First-principles data

Compound	Symmetry	Method	Result
Ag4Ba2Ge3In	No. 115	r2SCAN	mean Bader basin volume (Ba) 26.5 Å³; mean Bader basin volume (Ag) 22.8 Å³; mean Bader basin volume (In) 23.9 Å³; mean Bader basin volume (Ge) 23.7 Å³
FeO4Sb2	No. 135	r2SCAN+U	mean Bader basin volume (Fe) 9.3 Å³; mean Bader basin volume (Sb) 23.2 Å³; mean Bader basin volume (O) 14.0 Å³
CsMg2Pb2Rb3	No. 6	r2SCAN	mean Bader basin volume (Cs) 46.2 Å³; mean Bader basin volume (Rb) 36.1 Å³; mean Bader basin volume (Mg) 22.9 Å³; mean Bader basin volume (Pb) 81.8 Å³
As6Ca3HfSc2	No. 12	r2SCAN	mean Bader basin volume (Ca) 13.8 Å³; mean Bader basin volume (Sc) 11.3 Å³; mean Bader basin volume (Hf) 14.3 Å³; mean Bader basin volume (As) 33.2 Å³
Ag4Se2Te3	No. 12	r2SCAN+rVV10	mean Bader basin volume (Ag) 21.6 Å³; mean Bader basin volume (Te) 32.0 Å³; mean Bader basin volume (Se) 28.5 Å³
Cu2HgSnTe2Se2	Fmm2	r2SCAN+rVV10	mean Bader basin volume (Cu) 16.3 Å³; mean Bader basin volume (Hg) 27.7 Å³; mean Bader basin volume (Sn) 24.3 Å³; mean Bader basin volume (Te) 35.9 Å³; mean Bader basin volume (Se) 29.7 Å³
C13H18O6	No. 5	r2SCAN+rVV10	mean Bader basin volume (C) 8.2 Å³; mean Bader basin volume (H) 6.3 Å³; mean Bader basin volume (O) 15.3 Å³
Sr3Ni2Al7	R-3m	r2SCAN	mean Bader basin volume (Sr) 19.0 Å³; mean Bader basin volume (Ni) 25.0 Å³; mean Bader basin volume (Al) 19.6 Å³
Ti5TaC5	C2/m	r2SCAN	mean Bader basin volume (Ti) 9.8 Å³; mean Bader basin volume (Ta) 10.6 Å³; mean Bader basin volume (C) 12.8 Å³
CaHgSn	P63/mmc	r2SCAN	mean Bader basin volume (Ca) 15.7 Å³; mean Bader basin volume (Hg) 31.8 Å³; mean Bader basin volume (Sn) 35.1 Å³
AlCo2Sc	No. 123	r2SCAN	mean Bader basin volume (Sc) 9.6 Å³; mean Bader basin volume (Co) 17.7 Å³; mean Bader basin volume (Al) 8.1 Å³
Cl6KSnTm	No. 149	r2SCAN+rVV10	mean Bader basin volume (K) 21.8 Å³; mean Bader basin volume (Tm) 13.8 Å³; mean Bader basin volume (Sn) 22.4 Å³; mean Bader basin volume (Cl) 35.4 Å³